With LAK on r2SCAN geometries, we obtain for an O atom (bonded to 3 Ga; 2.85 Å from the defect) at an O vacancy (charge +2; the missing O was bonded to 3 Ga; nearest metals Ga at 2.2 Å, Ga at 2.3 Å, Ga at 2.4 Å, Ga at 2.9 Å and Ga at 3.3 Å) in Ga-Zn-O in the amorphous phase (Ga:Zn at. ratio 5:1) (remark: such values missed their lab check; a learned potential made the glass) a ¹⁷O NMR quadrupolar coupling parameter C_Q of 6.18 MHz. With LAK on r2SCAN geometries, we obtain for an O atom (neighbours Zn at 1.86 Å (which has 3 O), Ga at 1.86 Å (4 O), Zn at 1.95 Å (4 O); 2.97 Å from the defect) at an O vacancy holding one H (charge +1; as H on metal; the missing O was bonded to 4 Zn; nearest metals Zn at 1.8 Å, Zn at 2.1 Å, Zn at 2.7 Å, Zn at 2.8 Å and Ga at 3.5 Å) in amorphous In-Ga-Zn oxide (In:Ga:Zn = 1:3:6) (remark: such values missed their lab check; a learned potential made the glass) a ¹⁷O NMR quadrupolar coupling parameter C_Q of 4.08 MHz and a η_Q of 0.12. With LAK on r2SCAN geometries, we obtain for an O atom (bonded to 3 In and 1 Ga at 1.86 to 2.38 Å) in In-Ga-O in the amorphous phase (In:Ga at. ratio 2:1) (no defects, quench #8) (remark: such values missed their lab check; a learned potential made the glass; the sign means little, as η is near 1) a ¹⁷O NMR quadrupolar coupling parameter C_Q of -2.12 MHz. Calculations on an O atom (bonded to 2 In and 2 Zn at 1.90 to 2.22 Å) in In-Zn-O in the amorphous phase (In:Zn at. ratio 1:2) (no defects, quench #5) with r2SCAN with semicore states (remark: such values missed their lab check; a learned potential made the glass) yield a ¹⁷O NMR quadrupolar coupling parameter C_Q of -3.08 MHz. Calculations on an O atom (bonded to 3 In and 1 Zn; 2.92 Å from the defect) at an O vacancy (charge +2; the missing O was bonded to 4 In; nearest metals In at 2.3 Å, In at 2.5 Å, In at 2.6 Å, Zn at 3.2 Å and In at 3.4 Å) in amorphous multicomponent oxide with In, Ga and Zn cations in a mole ratio of 4:2:3 with DFT-r2SCAN (remark: such values missed their lab check; a learned potential made the glass) yield a ¹⁷O NMR quadrupolar coupling parameter C_Q of 1.95 MHz and a η_Q of 0.68. Calculations on an O atom (bonded to 3 In and 1 Zn at 2.09 to 2.18 Å) in In-Zn-O in the amorphous phase (In:Zn at. ratio 2:1) (no defects, quench #8) with LAK on r2SCAN geometries (remark: such values missed their lab check; a learned potential made the glass) yield a ¹⁷O NMR quadrupolar coupling parameter C_Q of 2.46 MHz. With HSE06 on r2SCAN geometries, we obtain for an O atom (bonded to 4 In; 3.48 Å from the defect) at interstitial H (charge +1; as a hydroxyl; nearest metals In at 2.6 Å, In at 2.7 Å, In at 2.7 Å, In at 2.8 Å and In at 2.8 Å) in In-Zn-O in the amorphous phase (In:Zn at. ratio 5:1) (remark: such values missed their lab check; a learned potential made the glass; the sign means little, as η is near 1) a ¹⁷O NMR quadrupolar coupling parameter C_Q of -1.94 MHz. With DFT-r2SCAN, we obtain for an O atom (bonded to 3 Ga; 3.34 Å from the defect) at interstitial H (charge -1; as a hydroxyl; nearest metals Ga at 2.5 Å, Ga at 2.6 Å, In at 2.9 Å, In at 3.1 Å and Ga at 3.3 Å) in In-Ga-O in the amorphous phase (In:Ga at. ratio 1:2) (remark: such values missed their lab check; a learned potential made the glass; it may ionize in a larger cell; metals trap two of the electrons, and in HSE06 such forms are almost never as stable as charge +1) a ¹⁷O NMR quadrupolar coupling parameter C_Q of 4.60 MHz and a η_Q of 0.79.